DFT results

| crystal | symmetry | case | functional | remark | result |
|---|---|---|---|---|---|
| Pd2GdO4 | I41/a | - | DFT-r2SCAN | - | electronic DOS in a window of about ±0.4 eV centered on the Fermi energy 0.482 states/eV per atom; spin polarization near the Fermi level 3.63 %; largest atomic spin magnetic moment 6.931 Bohr magnetons |
| (110)-oriented AlFeCrHf surface | F-43m | 8.6 Å thick film | DFT (LDA) | - | largest atomic spin magnetic moment 2.953 Bohr magnetons |
| (0001)-oriented Al3Mo2V2 surface | R-3m | 18.4 Å thick film | DFT-r2SCAN | - | calculated Eg 0.00 eV |
| NiTiSi4 | C2/m | - | DFT-r2SCAN | - | unit-cell edge length a 6.357 Å; b 3.670 Å; c 15.17 Å |
| (100)-oriented MoRbPO5Cl surface | P4/nmm | 6.5 Å thick film | DFT-r2SCAN | - | magnetization M 0.11 μB/atom |
| TaMo4Se10 | P1 | sheet, 2 layers | HSE06+D3(BJ) | - | workfunction 5.73 eV |
| Ga3NiCo2 | P4/mmm | - | PET-OMat-S (machine-learned potential) | without LO-TO splitting | maximum zone-center phonon frequency (no LO-TO splitting) 234 cm⁻¹ |
| Al4Pt3IrY2 | P-4m2 | Sn substituting for Al (site 1 of 3), 1-in-16 replacement | DFT-HSE06 | - | electronic DOS in a window of about ±0.4 eV centered on the Fermi energy 0.430 states/eV per atom |
| tetragonal iron disilicide | - | Ge substituting for Si, 1-in-16 replacement | DFT-HSE06 | - | electronic DOS in a window of about ±0.4 eV centered on the Fermi energy 0.277 states/eV per atom |
| (110)-oriented In4AuTi5 surface | P4/mmm | 8.3 Å thick film | DFT-HSE06 | - | electronic DOS in a window of about ±0.2 eV centered on the Fermi energy 0.762 states/eV per atom |
| scheelite-type barium tungsten oxide | I41/a | Bi substituting for W, 1-in-4 replacement | DFT-r2SCAN | doubtful | substitutional energy 9.49 eV |
| Ir3Ru3W2 | P-6m2 | neutral missing Ir atom, 24-atom host supercell | DFT-PBEsol | - | electronic DOS in a window of about ±0.4 eV centered on the Fermi energy 0.692 states/eV per atom |
| Sn3TiS6Se2 | R-3m | Te substituting for Se, 1-in-4 replacement | DFT-r2SCAN | - | unit-cell edge length a 7.604 Å; c 17.45 Å; ⟨d⟩ from the doped site to its 3 NNs 2.866 Å; relative change in volume per atom 1.857 % |
| Sc3ZrN4 | Pm-3m | C substituting for N (next to 6 Sc), 1-in-16 replacement | PET-OMat-S (machine-learned potential) | - | substitutional energy 2.86 eV |
| CoPtO2 | R-3m | Nb substituting for Co, 1-in-7 replacement | BEEF-vdW | doubtful: it includes the strain energy of another functional's geometry | substitutional energy -2.19 eV |
| CrZnSF5 | P1 | neutral F vacancy (site 8 of 10), 32-atom cell, from the pure elements | DFT-PBEsol | doubtful: a label or description may not fit the structure that was computed | formation energy E_f 2.53 eV |
| ZrAg3NaSeS3 | R3m | - | MACE-MPA-0 (machine-learned potential) | - | B0 32 GPa |
| Pb3ZnS4 | Pm-3m | - | SCAN | - | calculated Eg 0.00 eV |
| AlGa6BAs8 | Pm | neutral antisite Al on the Ga sublattice (site 5 of 6), pure-element reservoirs, 64-atom supercell | r2SCAN+D3(BJ) | - | formation energy E_f -0.31 eV |
| (100)-oriented PtWNb6 surface | I4/mmm | 11.4 Å thick film | WC | - | electronic DOS in a window of about ±0.2 eV centered on the Fermi energy 1.010 states/eV per atom |
| (110)-oriented ZnIr2V surface | P4/mmm | 5.9 Å thick film | DFT-HSE06 | doubtful | electronic DOS in a window of about ±0.2 eV centered on the Fermi energy 0.565 states/eV per atom |
| L10 IrNb | - | Na substituting for Nb, 1-in-16 replacement | DFT (LDA) | doubtful: it includes the strain energy of another functional's geometry | substitutional energy 2.90 eV |
| AgSb3 | R-3m | neutral missing Ag atom, 52-atom host supercell | DFT-PBEsol | - | electronic DOS in a window of about ±0.4 eV centered on the Fermi energy 0.469 states/eV per atom |
| Nb15Ti | Pm-3m | neutral missing Nb atom (site 4 of 4), 32-atom host supercell | DFT-r2SCAN | - | mean outward displacement of first-shell atoms from the defect site -0.155 Å; max. displacement of host atoms 0.294 Å |
| SnRh2Y3 | P4/mmm | - | PET-OMAD-S (machine-learned potential) | - | G_Hill 29.89 GPa; VRH Young's modulus 80.36 GPa; elastic tensor component C11 123.7 GPa; elastic tensor component C12 64.21 GPa; elastic tensor component C13 69.27 GPa; elastic tensor component C33 122.2 GPa |
| (001)-oriented Au2TlRbI4 surface | I222 | 8.7 Å thick film | DFT-HSE06 | - | mean nearest-neighbour distance 2.836 Å; height difference between the highest and lowest nuclei in the film 8.139 Å; minimum interatomic distance 2.577 Å |
| Al6BAs7 | R3m | Si substituting for B, 1 in 4 | DFT-HSE06 | - | calculated max. energy gap near EF 0.486 eV; calculated energy gap between occupied and unoccupied states 0.000 eV |
| ZrSe5 | Cmcm | nanosheet, number of layers: 1 | rev-vdW-DF2 | - | ΔEf -0.65 eV atom⁻¹ |
| In3Tl3Au6Ba2 | Pm | - | TM | doubtful: it includes the strain energy of another functional's geometry | formation energy referenced to the Pmmn phases of BaAu3In3 and BaAu3Tl3 3.856 meV per atom |
| (11-20)-oriented Ga4BP5 surface | R3m | 5.6 Å thick film | DFT-r2SCAN | - | ionization potential (IP) 5.18 eV |
| Mg3LaAl8 | P3 | neutral Mg-on-Al antisite (site 2 of 4), 36-atom cell, from the pure elements | DFT-r2SCAN | - | formation energy E_f 0.42 eV |
| SrCaNF | R3m | - | TM | - | calculated max. energy gap near EF 1.570 eV; calculated energy gap between occupied and unoccupied states 1.570 eV |